Simulation summary

Task: estimate the PET-OMat-S (machine-learned potential) result for tetragonal intermetallic Fe₂ZnAl (I4̄m2, No. 119).
Answer: lowest optical-branch frequency at the BZ center (negative for an imaginary mode) 160.6 cm^-1

Task: estimate the PBEsol result for orthorhombic lead cadmium sulfide (Pb₃CdS₄) (Imm2, No. 44).
Answer: lowest optical-branch frequency at the BZ center (negative for an imaginary mode) 19.13 cm^-1

Q: What does PET-MAD-S 1.6 (machine-learned potential) give for orthorhombic intermetallic ScIrGa₂ (Cmcm, No. 63)?
A: The lowest optical-branch frequency at the BZ center (negative for an imaginary mode) is 73.81 cm^-1.

Q: What does PET-OMat-S (machine-learned potential) give for cubic manganese ruthenium arsenide (MnRu₂As) (Fm3̄m, No. 225)?
A: The lowest optical-branch frequency at the BZ center (negative for an imaginary mode) is 167.6 cm^-1.

Task: estimate the r²SCAN result for triclinic Au₂GeBi₂ (P1̄, No. 2).
Answer: lowest optical-branch frequency at the BZ center (negative for an imaginary mode) 29.40 cm^-1

Q: What does PET-OMat-S (machine-learned potential) give for tetragonal intermetallic Fe₄Pt₃Ni (P4/mmm, No. 123)?
A: The lowest optical-branch frequency at the BZ center (negative for an imaginary mode) is 62.52 cm^-1.

Q: What does PET-OMat-S (machine-learned potential) give for cubic intermetallic Y₂FeGa₆ (Fm3̄m, No. 225)?
A: The lowest optical-branch frequency at the BZ center (negative for an imaginary mode) is 88.90 cm^-1.

Q: What does EAM (force field) give for orthorhombic intermetallic Fe₄PdNi₅ (Pmmm, No. 47)?
A: The lowest optical-branch frequency at the BZ center (negative for an imaginary mode) is 37.09 cm^-1.

Task: estimate the PET-OMAD-S (machine-learned potential) result for BaCaZn (P4/nmm).
Answer: lowest optical-branch frequency at the BZ center (negative for an imaginary mode) 32.28 cm^-1

Task: estimate the PET-MAD-S 1.6 (machine-learned potential) result for V3C (Cmcm).
Answer: lowest optical-branch frequency at the BZ center (negative for an imaginary mode) 174.5 cm^-1

Q: What does PET-OMAD-S (machine-learned potential) give for CaAlSiN3 (P21)?
A: The lowest optical-branch frequency at the BZ center (negative for an imaginary mode) is 180.9 cm^-1.

Q: What does PET-OMat-S (machine-learned potential) give for rhombohedral intermetallic La₂Sc₃ (R3̄m, No. 166)?
A: The lowest optical-branch frequency at the BZ center (negative for an imaginary mode) is 38.56 cm^-1.

Q: What does MACE-MPA-0+D3(BJ) (machine-learned potential) give for rhombohedral CdGa₄Sb₄S (R3m, No. 160)?
A: The lowest optical-branch frequency at the BZ center (negative for an imaginary mode) is 28.44 cm^-1.

Q: What does PET-MAD-S 1.6 (machine-learned potential) give for orthorhombic intermetallic Mg₅VRh₆ (Cmmm, No. 65)?
A: The lowest optical-branch frequency at the BZ center (negative for an imaginary mode) is 106.1 cm^-1.

Q: What does MACE-MPA-0 (machine-learned potential) give for monoclinic magnesium lanthanum zirconium oxide (MgLa₂ZrO₆) (P2₁/c, No. 14)?
A: The lowest optical-branch frequency at the BZ center (negative for an imaginary mode) is 79.05 cm^-1.

Q: What does LDA give for trigonal GeGaSbSe (P3m1, No. 156) (remark: doubtful: it relaxed to a cell whose proportions differ from the given one's by over 8%)?
A: The lowest optical-branch frequency at the BZ center (negative for an imaginary mode) is 49.87 cm^-1.

Q: What does PBEsol give for trigonal titanium cobalt nickel silicide (Ti₂CoNi₂Si₄) (P3m1, No. 156)?
A: The lowest optical-branch frequency at the BZ center (negative for an imaginary mode) is 105.5 cm^-1.

Task: estimate the SevenNet-l3i5 (machine-learned potential) result for monoclinic barium yttrium sulfide (Ba₂YS₃) (C2/m, No. 12).
Answer: lowest optical-branch frequency at the BZ center (negative for an imaginary mode) 60.78 cm^-1

Q: What does PET-OMAD-S (machine-learned potential) give for orthorhombic titanium gallium germanide (Ti₂GaGe₃) (Amm2, No. 38)?
A: The lowest optical-branch frequency at the BZ center (negative for an imaginary mode) is 98.15 cm^-1.

Q: What does PBEsol give for MnTiVS4 (Cm)?
A: The lowest optical-branch frequency at the BZ center (negative for an imaginary mode) is 164.5 cm^-1.

Q: What does PBEsol give for monoclinic ordered RuGe₀.₅Si₀.₅ (P2₁, No. 4)?
A: The lowest optical-branch frequency at the BZ center (negative for an imaginary mode) is 136.2 cm^-1.

Q: What does PBEsol give for SrY4In5 (P4/mmm)?
A: The lowest optical-branch frequency at the BZ center (negative for an imaginary mode) is 43.55 cm^-1.

Q: What does PBEsol give for Fe3PtNi2 (P4/mmm)?
A: The lowest optical-branch frequency at the BZ center (negative for an imaginary mode) is 85.25 cm^-1.

Q: What does SevenNet-l3i5 (machine-learned potential) give for Ru2CuAl3 (P4/nmm)?
A: The lowest optical-branch frequency at the BZ center (negative for an imaginary mode) is 86.96 cm^-1.